We ran DFT (PBE) on the CoSi2–Si junction (type A, Ir layer first, doping density N = 3 × 10²⁰ cm⁻³) and found that its W_sep is 2.33 J/m2. We ran DFT (PBE) on the MOS structure with MoC gate, 1.8 nm HfO2 dielectric and 0.4 nm SiO2 interlayer (1 Sc in the capping plane, 3 N in the O plane) and found that its W_sep is 6.90 J/m2. We ran DFT (PBEsol) on NiSi2-contacted silicon with a type-B interface and a doping level of 2.5×10²⁰/cm³ and found that its W_sep is 2.65 J/m2. We ran PBEsol rigid separation on ZrN on 1.8 nm HfO2 and 0.7 nm SiO2, cap plane with 1 Zr, oxygen plane with 3 vacant, contact plane with 4 vacant, second plane with 2 C and found that its W_sep is 9.14 J/m2. We ran our DFT code (PBE) on the Zr-containing Σ = 5 (310) CSL boundary in Ag and found that its W_sep is 1.54 J/m2, its E_seg of the least bound solute is -0.448 eV and its excess volume per GB area ΔV/A is 1.06 Å. When NbC on 2.8 nm HfO2 and 0.6 nm SiO2 is calculated with DFT (PBEsol), the W_sep is 2.68 J/m2. We ran DFT (PBEsol) on NbN on 1.4 nm HfO2 and 0.8 nm SiO2, oxygen plane with 3 N, contact plane with 4 Ti, second plane with 4 C and found that its W_sep is 7.03 J/m2. When TiN on 1.8 nm HfO2 and 0.7 nm SiO2, cap plane with 1 Ga, oxygen plane with 3 vacant, contact plane with 4 vacant is calculated with DFT (PBEsol), the W_sep is 9.44 J/m2. When Ni Σ5(310) with B is calculated with VASP (PBEsol), the W_sep is 4.85 J/m2, the E_seg is -1.64 eV per solute, the grain-boundary embrittlement energy E_emb is -0.762 eV per solute and the E_seg of the least bound solute is -1.64 eV. When Cu Σ5(310) GB + Ni + Zr is calculated with VASP (PBEsol), the W_sep is 3.91 J/m2, the E_seg is -1.11 eV per solute and the grain-boundary embrittlement energy E_emb is -0.655 eV per solute. We ran our DFT code (PBE) on Au Σ5(210) GB + Ca + Y and found that its W_sep is 1.65 J/m2, its E_seg is -0.613 eV per solute and its excess volume per GB area ΔV/A is 1.70 Å. We ran VASP (PBEsol) on Re Σ7(21-30) grain boundary with B and C solutes and found that its W_sep is 5.88 J/m2, its grain-boundary embrittlement energy E_emb is -0.468 eV per solute and its excess volume per GB area ΔV/A is 0.349 Å.